First-principles data

Ru (elemental ruthenium) (Fm-3m), (111) facet, 13.2 Å film | DFT-PBEsol | density of states within about 0.2 eV of the Fermi level 1.327 states/eV per atom
beta-TaNO (P21/c) | DFT-r2SCAN (remark: doubtful: it includes the strain energy of another functional's geometry) | formation energy -2.20 eV per atom
rocksalt zinc monoxide (001), 8.5 Å film | DFT-PBE | ionization energy 5.16 eV; vs lab value: ZnO (P63mc): ionisation energy 8 eV (approximate)
MoFeSi2 (001) (P21), 9.4 Å film | DFT-PBE | density of states within about 0.2 eV of the Fermi level 0.886 states/eV per atom | spin polarisation near the Fermi level -18.41 % | largest spin moment on one atom 1.558 μB
TaSiC2 (11-20) (R3m), 6.4 Å film | DFT-r2SCAN | electron affinity 4.02 eV
ordered W0.6Mo0.4N (P-6m2), v_Mo^0 defect, 40-atom cell, from the pure elements | DFT-PBE (remark: doubtful: it includes the strain energy of another functional's geometry) | formation energy -1.05 eV
Al2In3P2As3 (R3m) | DFT-r2SCAN | hole mass (harmonic mean over directions) 0.216 m_e
Mo5Ge3 (I4/mcm), As_Ge defect (next to 2 Ge and 8 Mo), 16.7% As | DFT-PBE | lattice constant a 9.872 Å | lattice constant c 5.010 Å | mean distance from the doped site to its 10 nearest neighbours 2.654 Å | change in volume per atom 0.075 %